Simulation summary

Formula & System & Method & Energy of formation [eV] \\
\hline
CsCl-type ruthenium monosilicide & neutral Cᵢ, 32-atom simulation cell, Si-rich chemical potentials & DFT-PBEsol & 3.78 \\